Simulation summary

Compound, Theory, Calculated energy gap of SnSe2 [eV], Calculated energy gap of HfS3 [eV]
1L-HfS3/1L-SnSe2, HSE06 with r2SCAN's spin-orbit shift, 1.45, 1.94